{"compound": "C-decorated (10-11)[1-210] symmetric tilt grain boundary in hcp Ru", "system": "solute coverage of 1.52 nm⁻²", "method": "RPBE", "remark": "the same calculation in r2SCAN missed its lab check", "minimum segregation energy over all sites, relative to the most stable bulk Ru site (negative if bound) [eV]": -0.38}